At the binary-encounter-Bethe (BEB) theory on G0W0 levels//ωB97X-D3(BJ) level, gaseous SbCl4 (name: antimony tetrachloride) (remark: not checked against measurements) shows a σ_ion (total, electron impact, 70 eV) of 17.7 Å², a σ_ion (total, electron impact, 100 eV) of 16.7 Å², a σ_ion (total, electron impact, 200 eV) of 12.7 Å², a σ_ion (total, electron impact, 500 eV) of 7.17 Å² and a σ_ion (total, electron impact, 1000 eV) of 4.27 Å².
At the binary-encounter-Bethe (BEB) theory on G0W0 levels//ωB97X-D3(BJ) level, gaseous AlMe2(NEtMe) (name: (ethylmethylamido)dimethylaluminium) (remark: not checked against measurements) shows a σ_ion (total, electron impact, 70 eV) of 21.4 Å², a σ_ion (total, electron impact, 100 eV) of 20.5 Å², a σ_ion (total, electron impact, 200 eV) of 16.0 Å², a σ_ion (total, electron impact, 500 eV) of 9.20 Å² and a σ_ion (total, electron impact, 1000 eV) of 5.53 Å².
At the binary-encounter-Bethe (BEB) theory on G0W0 levels//ωB97X-D3(BJ) level, gaseous ZnEt(OtBu) (name: (tert-butoxo)(ethyl)zinc) (remark: not checked against measurements) shows a σ_ion (total, electron impact, 70 eV) of 22.1 Å², a σ_ion (total, electron impact, 100 eV) of 21.9 Å², a σ_ion (total, electron impact, 200 eV) of 18.0 Å², a σ_ion (total, electron impact, 500 eV) of 11.1 Å² and a σ_ion (total, electron impact, 1000 eV) of 6.90 Å².
At the binary-encounter-Bethe (BEB) theory on G0W0 levels//ωB97X-D3(BJ) level, gaseous H2NO (name: aminoxyl radical) (remark: not checked against measurements) shows a σ_ion (total, electron impact, 70 eV) of 4.29 Å², a σ_ion (total, electron impact, 100 eV) of 4.37 Å², a σ_ion (total, electron impact, 200 eV) of 3.70 Å², a σ_ion (total, electron impact, 500 eV) of 2.29 Å² and a σ_ion (total, electron impact, 1000 eV) of 1.42 Å².
At the binary-encounter-Bethe (BEB) theory on G0W0 levels//ωB97X-D3(BJ) level, gaseous AlFI (name: fluoroiodoaluminium) (remark: not checked against measurements) shows a σ_ion (total, electron impact, 70 eV) of 9.33 Å², a σ_ion (total, electron impact, 100 eV) of 8.73 Å², a σ_ion (total, electron impact, 200 eV) of 6.61 Å², a σ_ion (total, electron impact, 500 eV) of 3.78 Å² and a σ_ion (total, electron impact, 1000 eV) of 2.27 Å².
At the binary-encounter-Bethe (BEB) theory on Hartree-Fock orbitals with an ωB97M-V threshold level, gaseous AsMe2(NHtBu) (name: (tert-butylamino)dimethylarsine) (remark: not checked against measurements) shows a σ_ion (total, electron impact, 70 eV) of 22.7 Å², a σ_ion (total, electron impact, 100 eV) of 22.0 Å², a σ_ion (total, electron impact, 200 eV) of 17.2 Å², a σ_ion (total, electron impact, 500 eV) of 9.99 Å² and a σ_ion (total, electron impact, 1000 eV) of 6.02 Å².
According to binary-encounter-Bethe (BEB) theory on G0W0 levels//ωB97X-D3(BJ), gaseous RuH(CO)3 (name: tricarbonylhydridoruthenium) (remark: not checked against measurements) has a σ_ion (total, electron impact, 70 eV) of 15.3 Å², a σ_ion (total, electron impact, 100 eV) of 15.4 Å², a σ_ion (total, electron impact, 200 eV) of 12.9 Å², a σ_ion (total, electron impact, 500 eV) of 7.93 Å² and a σ_ion (total, electron impact, 1000 eV) of 4.90 Å².
According to binary-encounter-Bethe (BEB) theory on G0W0 levels//ωB97X-D3(BJ), gaseous TaHF2 (name: difluorohydridotantalum) (remark: not checked against measurements; a ground state's spin is unsure) has a σ_ion (total, electron impact, 70 eV) of 7.72 Å², a σ_ion (total, electron impact, 100 eV) of 7.75 Å², a σ_ion (total, electron impact, 200 eV) of 6.54 Å², a σ_ion (total, electron impact, 500 eV) of 4.08 Å² and a σ_ion (total, electron impact, 1000 eV) of 2.54 Å².
According to binary-encounter-Bethe (BEB) theory on Hartree-Fock orbitals with an ωB97M-V threshold, gaseous WHEt5 (name: pentaethylhydridotungsten) (remark: not checked against measurements) has a σ_ion (total, electron impact, 70 eV) of 33.9 Å², a σ_ion (total, electron impact, 100 eV) of 32.9 Å², a σ_ion (total, electron impact, 200 eV) of 25.9 Å², a σ_ion (total, electron impact, 500 eV) of 15.0 Å² and a σ_ion (total, electron impact, 1000 eV) of 9.09 Å².
According to binary-encounter-Bethe (BEB) theory on G0W0 levels//ωB97X-D3(BJ), gaseous Sn(O)Me2 (name: dimethyloxotin) (remark: not checked against measurements) has a σ_ion (total, electron impact, 70 eV) of 12.5 Å², a σ_ion (total, electron impact, 100 eV) of 12.1 Å², a σ_ion (total, electron impact, 200 eV) of 9.45 Å², a σ_ion (total, electron impact, 500 eV) of 5.49 Å² and a σ_ion (total, electron impact, 1000 eV) of 3.31 Å².